Task: estimate the PBEsol result for the band of the O-H stretch of OH bonded to Si (one mode per cell) at the reacting site after the step O-HfCl3* + H2 → O-HfHCl2* + HCl (earlier: HfCl4 binds at O-H and loses Cl as HCl) on α-cristobalite SiO<sub>2</sub>(101) slab bearing 4.9 single silanols (≡Si-OH) per square nanometer of surface (1.6 nm² cell) (remark: such values missed their lab check in r2SCAN+rVV10; the product may have lower forms).
Answer: harmonic wavenumber 3373 cm-1